DFT results

Cl dopant at the coincidence-site-lattice interface between Cu(111) and two stacked graphene sheets, most stable site, one solute atom per 0.66 nm², matched at 12:13 surface cells, rotated by 16.1°, graphene strained by -1.5% and -1.5% by r2SCAN+rVV10 (remark: an idealized interface, with no sites tried inside the graphene) -> nearest Cu neighbour distance from the Cl solute 2.36 Å, nearest C neighbour distance from the Cl solute 2.95 Å, Bader charge of the Cl solute -0.59 e, Hirshfeld magnetic moment on the Cl solute atom 0.00 Bohr magnetons, Voronoi volume of the Cl solute 16.8 Å3
hexagonal NTa (space group P-6m2, no. 187), isolated [10-10] wire in vacuum, 0.46 nm in diameter,, 8 atoms per repeat, as Ta4N4, 300 K, current along the wire by PBEsol on rescaled r2SCAN geometries (remark: not checked against measurements; partly reconstructed from the ideal cut; gapped, so only thermal carriers conduct and the value is very unsure) -> ballistic Landauer conductance 0.000 G₀, specific ballistic conductance Gb/A 0.000 ×10¹⁵ S/m², ballistic conductance per unit area relative to bulk 0.0002, relative conductivity σ/σ_bulk (constant-τ approximation, same τ for both) 0.000
quartz (O2Si) (space group P3221, no. 154), Tc dopant on a Si site, in its lowest form at each charge by DD-r2SCAN (remark: the supercell may bias an open shell's anisotropy; not checked against measurements) -> rate of change of the formation energy with equibiaxial tensile strain in (001), charge -1, Fermi level at the top of the valence band -118 meV/%, strain derivative of the defect formation energy for uniaxial stress along [100] (tensile strain positive), charge state -1, EF at the VBM, minimum over defect orientations -74 meV/%, formation energy change per unit tensile strain under [100] uniaxial stress, highest value over orientations, q = -1, EF at the valence band maximum -13 meV/%
O on an inner site of S in free-standing monolayer TiS3 by HSE06 -> stable charge state at midgap Fermi level 0.00 e, q of the only stable charge state 0.00 e